Calculated properties

When AlN2Sc (R-3m) (+3.6% biaxial strain parallel to (10-10)) is calculated with MACE-MPA-0 (machine-learned potential), the energy difference ΔE with respect to the unstrained lattice is 33.30 meV/atom and the ⟨σ∥⟩ (tension positive) is 13.84 GPa. When Ge4NiPd2Pt (Pm) (-1.5% biaxial strain parallel to (001)) is calculated with PET-OMAD-S (machine-learned potential), the energy difference ΔE with respect to the unstrained lattice is 3.978 meV/atom and the ⟨σ∥⟩ (tension positive) is -2.830 GPa. When CGeSn2 (P63mc) (+1% biaxial strain parallel to (0001)) is calculated with MACE-MPA-0 (machine-learned potential), the energy difference ΔE with respect to the unstrained lattice is 1.268 meV/atom and the ⟨σ∥⟩ (tension positive) is 0.919 GPa. When BiCu (P63/mmc) (ε_[1-100] = +1.2%, uniaxial) is calculated with PET-MAD-S 1.6 (machine-learned potential), the energy difference ΔE with respect to the unstrained lattice is 0.694 meV/atom and the axial stress under uniaxial loading (tensile positive) is 0.879 GPa. We ran Stillinger-Weber (force field) on a sheet of MoSe4W (uniaxial strain εyy = +1.5%, y in-plane and ⊥ shortest lattice vector) and found that its energy difference ΔE with respect to the unstrained lattice is 2.479 meV/atom and its uniaxial membrane stress (negative in compression) is 1.679 N/m. When OZn ([11-20] axis strained by +1.5%, remaining dimensions unchanged) is calculated with PET-OMat-S+D3(BJ) (machine-learned potential), the energy difference ΔE with respect to the unstrained lattice is 1.584 meV/atom and the axial stress under uniaxial loading (tensile positive) is 2.728 GPa. We ran rigid-ion Morse (force field) on GeSi3O8 (Cmmm) (+3% biaxial strain in the (001) plane, other dimensions held) and found that its energy difference ΔE with respect to the unstrained lattice is 25.07 meV/atom and its ⟨σ∥⟩ (tension positive) is 13.88 GPa. We ran LDA on BiI2S2Sb (Pmn21) (ε_[100] = +1%, uniaxial) and found that its energy difference ΔE with respect to the unstrained lattice is 0.393 meV/atom and its axial stress under uniaxial loading (tensile positive) is 0.443 GPa. We ran GFN1-xTB (tight binding) on GeN4Si2 (Pm) (ε_[010] = -3%, uniaxial) and found that its energy difference ΔE with respect to the unstrained lattice is 10.51 meV/atom and its axial stress under uniaxial loading (tensile positive) is -9.602 GPa. When Hf2S8TiZr (C222) ([001] axis strained by +3%, remaining dimensions unchanged) is calculated with PBE, the energy difference ΔE with respect to the unstrained lattice is 8.520 meV/atom and the axial stress under uniaxial loading (tensile positive) is 3.811 GPa. We ran PBE on diamond (C) (+1% biaxial strain parallel to (001)) and found that its energy difference ΔE with respect to the unstrained lattice is 3.854 meV/atom and its ⟨σ∥⟩ (tension positive) is 11.04 GPa. We ran PBE on C40 MoSi2 (+2% biaxial strain parallel to (0001)) and found that its energy difference ΔE with respect to the unstrained lattice is 12.56 meV/atom and its ⟨σ∥⟩ (tension positive) is 7.216 GPa. When LaLuO3 (C2/m) ([100] axis strained by +2%, remaining dimensions unchanged) is calculated with PBEsol, the energy difference ΔE with respect to the unstrained lattice is 2.984 meV/atom and the axial stress under uniaxial loading (tensile positive) is 3.615 GPa. When AlC2Ta3 (P63/mmc) (-1% biaxial strain parallel to (0001)) is calculated with PET-OMAD-S (machine-learned potential), the energy difference ΔE with respect to the unstrained lattice is 2.965 meV/atom and the ⟨σ∥⟩ (tension positive) is -3.763 GPa. When AgInSe2 (R-3m) (ε_[1-100] = +0.8%, uniaxial) is calculated with PET-OMat-S (machine-learned potential), the energy difference ΔE with respect to the unstrained lattice is 0.276 meV/atom and the axial stress under uniaxial loading (tensile positive) is 0.515 GPa. When F2O2W (Pmc21) (-2% biaxial strain parallel to (100)) is calculated with rev-vdW-DF2, the energy difference ΔE with respect to the unstrained lattice is 11.78 meV/atom and the ⟨σ∥⟩ (tension positive) is -4.680 GPa.